Calculated properties

When MgFeF4 [Cmmm] is calculated with GGA-PBEsol, the ρ is 3.777 g/cm³, the avg. NN distance rNN is 1.994 Å, the lattice parameter along the a axis is 6.672 Å, the b-axis length is 6.801 Å, the unit cell dimension c is 3.026 Å and the average distance from the Fe site to its 6 nearest neighbors is 2.064 Å.
We ran GGA-PBEsol on tetranickel nitride (Ni4N) [P-43m] and found that its enthalpy of formation is 0.2 eV/atom.
When Ti2WMoSi4 [Pm] (+1% biaxial strain in the (001) plane) is calculated with GGA-PBE, the lattice parameter along the a axis is 4.910 Å, the b-axis length is 4.079 Å, the unit cell dimension c is 5.903 Å, the ρ is 6.854 g/cm³, the avg. NN distance rNN is 2.545 Å and the distance from molybdenum to the closest atom in its first coordination shell is 2.555 Å.
We ran rSCAN on YScGaN3 [Imm2] and found that its mh* (harmonic average over directions) is 0.498 m0.
We ran MACE-MPA-0 (machine-learned potential) on Cd2MgZnS4 [P2221] and found that its bulk modulus B is 56 GPa.
We ran MACE-MPA-0 (machine-learned potential) on BiSb [R3m] (+1.5% uniaxial strain along [0001]) (remark: doubtful: it relaxed to a cell whose proportions differ from the given one's by over 8%) and found that its ΔE vs. the undeformed cell is 0.403 meV atom⁻¹ and its uniaxial stress (tension positive) is 0.246 GPa.
We ran r²SCAN on ScInO3 [P63/mmc] and found that its mean atomic volume is 13 Å³ per atom.
We ran PBE+D3(BJ) on MgO [P4/nmm] and found that its frequency of the lowest Γ-point optical mode (negative values denote imaginary frequencies) is -174.6 cm-1.
We ran rev-vdW-DF2 on bismuth telluroiodide (BiTeI) [P21/c] and found that its calculated band gap is 1.0 eV. As measured, BiTeI (P3m1) has an optical gap of 0.46 eV (light polarised E parallel to c, possibly direct transition).
We ran GGA-PBE on NbW3 [P2/m] and found that its average distance from the Nb site to its 8 nearest neighbors is 2.782 Å.
When ordered Pb3P0.5As1.5 [R-3m] (+1% equibiaxial strain in (0001)) is calculated with GGA-PBEsol (remark: doubtful: the k-mesh, or the interpolation on it, may be too coarse), the D(EF) is 0.153 states/eV per atom.
We ran r2SCAN+rVV10 on GaB2N3 [Fmm2] and found that its average electron effective mass is 0.55 m0.